DFT results

HSE06 ΔSCF on r2SCAN+rVV10 geometries run on hydroxylated m-HfO2(-111) with terminal and bridging OH coverages of 2.3 and 2.3 nm⁻², surface Hf atom (bonded to 6 O and H; 1.6 Å below the adsorbate-free surface's top heavy atom) beside intact adsorbed SiHMe3, adsorbate coverage of 0.76 per nm² (remark: its lab check passed, but had no case like this; its calibration, in a metal, may not carry over; less sure for a transition metal in a compound) finished: Hf 4f7/2 binding energy (referenced to the vacuum level of the adsorbate-free surface, calibrated to one measured line) = 21.53 eV